First-principles data

crystal & symmetry & system & theory & remark & formation energy from the elements [eV per atom] & experimental value \\
\hline
orthorhombic AuNb2Ta3 & Cmmm, orthorhombic & - & HSE06 & - & -0.07 & - \\
trigonal Cu2Pt3 & P-3m1, trigonal & - & LDA & doubtful: it includes the strain energy of another functional's geometry & -0.09 & - \\
orthorhombic CrMg3N4 & Pmn21, orthorhombic & - & r²SCAN & - & -0.88 & - \\
TaNb6C2N5 & P-6m2 & - & TPSS & doubtful: it includes the strain energy of another functional's geometry & -0.98 & - \\
tetragonal ZnZr5 & P4/mmm, tetragonal & - & mBEEF & doubtful: it includes the strain energy of another functional's geometry & -0.08 & - \\
orthorhombic ordered In0.4Al0.6P0.4As0.6 & Imm2, orthorhombic & - & HSE06 & - & -0.52 & - \\
keatite (silica) & P43212, tetragonal & - & HSE06 & - & -2.92 & SiO2 (phase not stated): formation enthalpy -217.7 kcal/mol (298 K, crystalline) \\
rhombohedral BeCs4P2 & R-3m, rhombohedral & - & GGA-PBEsol & - & -0.38 & - \\
monoclinic ordered HfSSe0.5Te0.5 & Pm, monoclinic & ultrathin sheet, 1L & r2SCAN+D3(BJ) & - & -1.49 & - \\
Zr4V8W4C5N3 & Fmm2 & - & MACE-MPA-0 (machine-learned potential) & - & -0.47 & - \\
tetragonal MnTiTe8 & P422, tetragonal & - & rev-vdW-DF2 & - & -0.17 & - \\
tetragonal ordered Zr1.5Ti2.5CoAg3 & I4mm, tetragonal & - & MACE-MPA-0 (machine-learned potential) & - & -0.05 & - \\
rhombohedral InAu3Sc4 & R-3m, rhombohedral & - & r2SCAN+SOC & doubtful: it includes the strain energy of another functional's geometry & -0.82 & - \\
orthorhombic TiZrN & Pmmn, orthorhombic & - & rMS-RPBEl & doubtful: it includes the strain energy of another functional's geometry & -1.15 & - \\
La2RhSn4 & Amm2 & - & r2SCAN+rVV10 & - & -0.82 & - \\
cubic ZrSr6O8 & Fm-3m, cubic & - & r²SCAN & - & -3.20 & - \\
trigonal PbLiRbCl6 & P312, trigonal & - & GGA-PBEsol & - & -1.29 & - \\
monoclinic ordered Cd0.25Mg0.25Hg0.5S0.75Se0.25 & Pm, monoclinic & - & PET-OMat-S+D3(BJ) (machine-learned potential) & - & -0.60 & - \\
monoclinic Sn2VO6 & C2/m, monoclinic & - & LDA & doubtful: it includes the strain energy of another functional's geometry & -2.01 & - \\
orthorhombic Fe11Si & Cmmm, orthorhombic & - & GGA-PBEsol & - & -0.12 & - \\
Zr4AuAg & P4/mmm & - & r²SCAN & - & -0.28 & - \\
orthorhombic PbCaGeO4 & Fdd2, orthorhombic & - & SevenNet-0 (machine-learned potential) & - & -2.02 & - \\
rhombohedral LuNaSe2 & R-3m, rhombohedral & - & LDA & doubtful: it includes the strain energy of another functional's geometry & -1.65 & - \\
trigonal AlLiCs2Cl6 & P-3m1, trigonal & - & r2SCAN-L & doubtful: it includes the strain energy of another functional's geometry & -2.04 & - \\